Compound & Symmetry & Theory & Result \\
\hline
ScCo2B4 & Immm & DFT (r2SCAN) & Sc 3d electron count per atom (filled states) 2.0; band center ε_3d − E$_F$ of occupied Sc states -3.59 eV; Co 3d electron count per atom (filled states) 7.7; band center ε_3d − E$_F$ of occupied Co states -2.38 eV; B 2p electron count per atom (filled states) 2.6; band center ε_2p − E$_F$ of occupied B states -4.68 eV \\
Sr2Cr(CO3)F5 & P21/c & r²SCAN+U & F 2p electron count per atom (filled states) 5.7; mean energy of the filled fluorine 2p states measured from the valence band edge -3.75 eV \\
Ba2 In1 O6 Pt1 & R$\bar{3}$m & DFT (r2SCAN) & Ba 5p electron count per atom (filled states) 5.9; band center ε_5p − E$_F$ of occupied Ba states -11.37 eV; Pt 5d electron count per atom (filled states) 7.3; band center ε_5d − E$_F$ of occupied Pt states -4.42 eV; In 5s electron count per atom (filled states) 0.5; band center ε_5s − E$_F$ of occupied In states -5.77 eV \\
Bi1 Mn2 Pt9 & P4/mmm & DFT (r2SCAN) & Bi 6p electron count per atom (filled states) 2.9; band center ε_6p − E$_F$ of occupied Bi states -5.38 eV \\
Cr1 Li2 Mn3 O8 & C2/m & r²SCAN+U & Mn 3d electron count per atom (filled states) 4.8; mean energy of the filled manganese 3d states measured from the valence band edge -4.84 eV; Cr 3d electron count per atom (filled states) 4.1; mean energy of the filled chromium 3d states measured from the valence band edge -2.81 eV; O 2p electron count per atom (filled states) 5.0; mean energy of the filled oxygen 2p states measured from the valence band edge -4.15 eV \\
Na2Fe(AsO4)(CO3) & P21/m & r²SCAN+U & As 4p electron count per atom (filled states) 1.2; mean energy of the filled arsenic 4p states measured from the valence band edge -5.19 eV; O 2p electron count per atom (filled states) 5.0; mean energy of the filled oxygen 2p states measured from the valence band edge -3.01 eV \\
Ag1 Ba1 Cu1 & P$\bar{6}$m2 & DFT (r2SCAN) & Ba 5p electron count per atom (filled states) 6.0; band center ε_5p − E$_F$ of occupied Ba states -14.12 eV; Cu 3d electron count per atom (filled states) 9.9; band center ε_3d − E$_F$ of occupied Cu states -2.67 eV; Ag 4d electron count per atom (filled states) 9.9; band center ε_4d − E$_F$ of occupied Ag states -5.19 eV \\
Ba3 Mo1 O9 Zr2 & C2/m & r²SCAN+U & O 2p electron count per atom (filled states) 5.1; mean energy of the filled oxygen 2p states measured from the valence band edge -3.22 eV \\
F4 Fe1 Sn1 & P$\bar{1}$ & r²SCAN+U & F 2p electron count per atom (filled states) 5.7; mean energy of the filled fluorine 2p states measured from the valence band edge -5.40 eV \\
C$_{26}$H$_{24}$N$_2$O$_{10}$S$_2$Zn & P$\bar{1}$ & r²SCAN+rVV10 & N 2p electron count per atom (filled states) 3.6; mean energy of the filled nitrogen 2p states measured from the valence band edge -4.40 eV; H 1s electron count per atom (filled states) 0.6; mean energy of the filled hydrogen 1s states measured from the valence band edge -5.59 eV; Zn 3d electron count per atom (filled states) 10; mean energy of the filled zinc 3d states measured from the valence band edge -4.16 eV \\
Bi1 Nb1 Ti2 & P4/mmm & DFT (r2SCAN) & Ti 3d electron count per atom (filled states) 2.9; band center ε_3d − E$_F$ of occupied Ti states -1.47 eV; Nb 4d electron count per atom (filled states) 4.5; band center ε_4d − E$_F$ of occupied Nb states -1.60 eV; Bi 6s electron count per atom (filled states) 1.5; band center ε_6s − E$_F$ of occupied Bi states -12.22 eV \\
Lu7 O12 Y1 & I2$_1$2$_1$2$_1$ & DFT (r2SCAN) & Lu 5d electron count per atom (filled states) 1.2; mean energy of the filled lutetium 5d states measured from the valence band edge -2.56 eV; Lu 4f electron count per atom (filled states) 14; mean energy of the filled lutetium 4f states measured from the valence band edge -1.61 eV; Y 4d electron count per atom (filled states) 1.2; mean energy of the filled yttrium 4d states measured from the valence band edge -2.52 eV \\